First-principles data

As1 Ca1 La1 Se1 (space group R3m) by WC -> electron effective mass m* 0.33 m_0